First-principles data

* rhombohedral SiTeY2 (R-3m): HSE06+D3 calculated band-gap energy 0.0 eV